r2SCAN meta-GGA run on Mo2Cr3Fe (space group R-3m) (remark: doubtful: a missing or small moment may come from starting with too little spin, or none) finished: average DOS within approximately ±0.2 eV of the Fermi level = 1.343 states/eV per atom
r2SCAN meta-GGA run on orthorhombic HfSiC2 (space group Pmm2, No. 25) finished: average DOS within approximately ±0.2 eV of the Fermi level = 0.347 states/eV per atom, average Fermi velocity = 6.035 10⁵ m/s
revTPSS run on rhombohedral Au2Ga2C3 (space group R3m, No. 160), fixed Au2Al2C3 cell finished: average DOS within approximately ±0.2 eV of the Fermi level = 0.372 states/eV per atom
r2SCAN meta-GGA run on trigonal VWCN (space group P3m1, No. 156) finished: average DOS within approximately ±0.2 eV of the Fermi level = 0.539 states/eV per atom
optB88-vdW run on cubic Ta7Co (space group Pm-3, No. 200) finished: average DOS within approximately ±0.2 eV of the Fermi level = 1.023 states/eV per atom
HSE06 hybrid DFT run on MgHfPtZn (space group P42/mmc), +2.4% biaxial strain in the (001) plane finished: average DOS within approximately ±0.2 eV of the Fermi level = 0.307 states/eV per atom, strain energy = 13.18 meV/atom, mean biaxial stress (tension positive) = 5.149 GPa
vdW-DF-cx run on rhombohedral CdOsBr6 (space group R-3, No. 148) finished: average DOS within approximately ±0.2 eV of the Fermi level = 0.843 states/eV per atom
BEEF-vdW run on Sc4InGaN2 (space group P-6m2) finished: average DOS within approximately ±0.2 eV of the Fermi level = 0.548 states/eV per atom
LAK run on WRu8 (space group I4/mmm) finished: average DOS within approximately ±0.2 eV of the Fermi level = 1.041 states/eV per atom
r2SCAN meta-GGA run on tetragonal BaPt2As (space group I-42d, No. 122) finished: average DOS within approximately ±0.2 eV of the Fermi level = 0.276 states/eV per atom
AM05 run on cubic Pd7Ge (space group Fm-3m, No. 225) finished: average DOS within approximately ±0.2 eV of the Fermi level = 1.271 states/eV per atom, Voigt–Reuss–Hill shear modulus = 54.94 GPa, polycrystalline Young's modulus (Hill) = 151.3 GPa, single-crystal elastic constant C11 = 242.8 GPa, single-crystal elastic constant C12 = 187.2 GPa, single-crystal elastic constant C44 = 86.42 GPa
optB86b-vdW run on Ti2V2C3 (space group R3m) finished: average DOS within approximately ±0.2 eV of the Fermi level = 0.505 states/eV per atom
r2SCAN meta-GGA run on rhombohedral Ti4IrNi3 (space group R-3m, No. 166), +0.8% (0001) biaxial strain finished: average DOS within approximately ±0.2 eV of the Fermi level = 1.179 states/eV per atom, strain energy = 1.313 meV/atom, mean biaxial stress (tension positive) = 1.944 GPa
GGA-PBEsol run on tetragonal Rh8Ni (space group I4/mmm, No. 139), pressurized to 4 GPa finished: average DOS within approximately ±0.2 eV of the Fermi level = 1.477 states/eV per atom
MGGAC run on C11b NbSi2 (space group I4/mmm, No. 139) finished: average DOS within approximately ±0.2 eV of the Fermi level = 0.279 states/eV per atom, average Fermi velocity = 7.516 10⁵ m/s
GGA-PBEsol run on hexagonal Sc3Ir2Ag3 (space group P-62m, No. 189) finished: average DOS within approximately ±0.2 eV of the Fermi level = 0.469 states/eV per atom, Voigt–Reuss–Hill shear modulus = 46.61 GPa, polycrystalline Young's modulus (Hill) = 123.8 GPa, single-crystal elastic constant C11 = 192.3 GPa, single-crystal elastic constant C12 = 96.24 GPa, single-crystal elastic constant C13 = 90.64 GPa
GGA-PBEsol run on monoclinic Co4Pt5Ni (space group P2/m, No. 10) finished: average DOS within approximately ±0.2 eV of the Fermi level = 1.095 states/eV per atom, spin polarization P close to the Fermi level = -56.76 %, highest spin magnetic moment among all atomic sites = 1.839 μB
OFR2 run on NbWMoSe6 (space group P3m1) finished: average DOS within approximately ±0.2 eV of the Fermi level = 0.321 states/eV per atom
r2SCAN meta-GGA run on orthorhombic SrPd3B (space group Imma, No. 74) finished: average DOS within approximately ±0.2 eV of the Fermi level = 0.275 states/eV per atom, Voigt–Reuss–Hill shear modulus = 35.78 GPa, polycrystalline Young's modulus (Hill) = 95.21 GPa, Poisson's ratio ν_H in the Hill approximation = 0.330, longitudinal wave speed c_L in a polycrystal = 4.311 km/s, polycrystalline transverse sound velocity = 2.170 km/s
r2SCAN meta-GGA run on Ir3Ni (space group P4/mmm), on the lattice of Pt3Ni finished: average DOS within approximately ±0.2 eV of the Fermi level = 1.192 states/eV per atom, average Fermi velocity = 3.970 10⁵ m/s
HSE06 hybrid DFT run on tetragonal V5IrSi2 (space group P-4m2, No. 115) finished: average DOS within approximately ±0.2 eV of the Fermi level = 0.478 states/eV per atom
r2SCAN meta-GGA run on rhombohedral Ag3Cu2NiSn2 (space group R3m, No. 160), pressurized to 4 GPa finished: average DOS within approximately ±0.2 eV of the Fermi level = 0.306 states/eV per atom
mBEEF run on tetragonal Cu3Ag (space group I4/mmm, No. 139) finished: average DOS within approximately ±0.2 eV of the Fermi level = 0.282 states/eV per atom, average Fermi velocity = 11.23 10⁵ m/s
r2SCAN meta-GGA run on hexagonal CoNi5 (space group P-62m, No. 189), +2% (0001) biaxial strain finished: average DOS within approximately ±0.2 eV of the Fermi level = 1.407 states/eV per atom, spin polarization P close to the Fermi level = -79.35 %, highest spin magnetic moment among all atomic sites = 2.061 μB, strain energy = 9.738 meV/atom, mean biaxial stress (tension positive) = 7.297 GPa